First-principles data

When KAgZn3SO3 in Cm is calculated with SOGGA (remark: doubtful: it includes the strain energy of another functional's geometry), the mixing enthalpy with respect to Cm KAgZn3O4 and Cm KAgZn3S4 is 38.41 meV per atom.